DFT results

formula & symmetry & case & functional & remark & result \\
\hline
B20 nickel monosilicide & P2$_1$3 & - & vdW-DF2 & - & mean density of states in a window of roughly ±0.2 eV centred on E$_F$ 0.372 states/eV per atom \\
AlPd$_3$ & Pm$\bar{3}$m & - & GGA-PBEsol & - & mean density of states in a window of roughly ±0.2 eV centred on E$_F$ 0.809 states/eV per atom; average band velocity magnitude at E$_F$ 3.511 10⁵ m/s \\
Heusler InCu$_2$Lu & Fm$\bar{3}$m & +1.5% shear deformation between [110] and [001] & DFT-LDA & - & mean density of states in a window of roughly ±0.2 eV centred on E$_F$ 0.332 states/eV per atom; average band velocity magnitude at E$_F$ 7.176 10⁵ m/s \\
α-scandium & - & at 3 GPa & PW91 & - & mean density of states in a window of roughly ±0.2 eV centred on E$_F$ 1.827 states/eV per atom; average band velocity magnitude at E$_F$ 2.588 10⁵ m/s \\
VLaO$_2$S & P4/mmm & at 8 GPa & r²SCAN & - & mean density of states in a window of roughly ±0.2 eV centred on E$_F$ 0.412 states/eV per atom; spin polarisation of the electronic states near the Fermi level 74.75 % \\
VNbTaN$_3$ & P3m1 & -1% strain applied along the [1$\bar{1}$00] axis & DFT-LDA & - & mean density of states in a window of roughly ±0.2 eV centred on E$_F$ 0.120 states/eV per atom; strain energy E$_s$ 1.783 meV per atom; σ$_{uniaxial}$ (tensile > 0) -5.680 GPa \\
AlCuAg$_2$ & P4/mmm & at 16 GPa & GGA-PBEsol & - & mean density of states in a window of roughly ±0.2 eV centred on E$_F$ 0.272 states/eV per atom \\
V2SeTe & C2/m & - & GGA-PBEsol & - & mean density of states in a window of roughly ±0.2 eV centred on E$_F$ 1.064 states/eV per atom; spin polarisation of the electronic states near the Fermi level 50.37 %; largest on-site spin moment 2.078 μ_B \\
Ni$_3$CoGe$_2$Si$_2$ & Pm & +1.5% biaxial strain in (001), no Poisson relaxation & rev-vdW-DF2 & - & mean density of states in a window of roughly ±0.2 eV centred on E$_F$ 0.293 states/eV per atom \\
1T-titanium diselenide & P$\bar{3}$m1 & at 2 GPa & DFT-LDA & - & mean density of states in a window of roughly ±0.2 eV centred on E$_F$ 0.330 states/eV per atom; average band velocity magnitude at E$_F$ 4.709 10⁵ m/s \\
TiS2 & P-3m1 & +2.25% uniaxial strain along [11-20] & DFT-LDA & doubtful & mean density of states in a window of roughly ±0.2 eV centred on E$_F$ 0.194 states/eV per atom \\
AlTh$_2$ & I4/mcm & - & DFT-LDA & - & mean density of states in a window of roughly ±0.2 eV centred on E$_F$ 1.038 states/eV per atom \\
HgCTe2 & R3m & - & DFT-LDA & - & mean density of states in a window of roughly ±0.2 eV centred on E$_F$ 0.512 states/eV per atom; average band velocity magnitude at E$_F$ 4.526 10⁵ m/s \\
MoNbAs$_4$ & Cm & - & RPBE+SOC & - & mean density of states in a window of roughly ±0.2 eV centred on E$_F$ 0.491 states/eV per atom \\
RhAl7 & Pmmm & - & GGA-PBEsol & - & mean density of states in a window of roughly ±0.2 eV centred on E$_F$ 0.319 states/eV per atom \\
AgTi$_2$ & I4/mmm & +1.5% strain applied along the [110] axis & PW91 & - & mean density of states in a window of roughly ±0.2 eV centred on E$_F$ 0.693 states/eV per atom; average band velocity magnitude at E$_F$ 3.418 10⁵ m/s \\
Cd$_3$PAs & P$\bar{6}$m2 & - & GGA-PBEsol & - & mean density of states in a window of roughly ±0.2 eV centred on E$_F$ 0.096 states/eV per atom \\
TaRuSr$_2$O$_6$ & P4/mmm & biaxially strained by -0.8% in the (001) plane & SCAN & - & mean density of states in a window of roughly ±0.2 eV centred on E$_F$ 0.179 states/eV per atom; spin polarisation of the electronic states near the Fermi level -80.21 %; largest on-site spin moment 0.789 μ_B \\
manganese sulfide & P6$_3$/mmc & at 5 GPa & GGA-PBE & doubtful & mean density of states in a window of roughly ±0.2 eV centred on E$_F$ 0.208 states/eV per atom \\
CuSe & Pmmn & - & rVV10 & - & mean density of states in a window of roughly ±0.2 eV centred on E$_F$ 0.456 states/eV per atom; average band velocity magnitude at E$_F$ 5.241 10⁵ m/s \\
HfV$_2$CN$_2$ & P3m1 & - & WC & - & mean density of states in a window of roughly ±0.2 eV centred on E$_F$ 0.584 states/eV per atom \\
VHfN$_2$ & P$\bar{6}$m2 & biaxially strained by +1.2% in the (0001) plane & PW91 & - & mean density of states in a window of roughly ±0.2 eV centred on E$_F$ 0.505 states/eV per atom; average band velocity magnitude at E$_F$ 3.152 10⁵ m/s \\
Zr$_2$CN & R$\bar{3}$m & +1.5% biaxial strain in (0001), no Poisson relaxation & PW91 & - & mean density of states in a window of roughly ±0.2 eV centred on E$_F$ 0.263 states/eV per atom; average band velocity magnitude at E$_F$ 7.913 10⁵ m/s \\
PbGeCSi & R3m & at 16 GPa & DFT-LDA & - & mean density of states in a window of roughly ±0.2 eV centred on E$_F$ 0.311 states/eV per atom; average band velocity magnitude at E$_F$ 10.59 10⁵ m/s \\